ordered BeHg0.5Zn0.5Te2 (Cm, #8); r2SCAN; orientationally averaged effective hole mass (harmonic average) 0.268 m0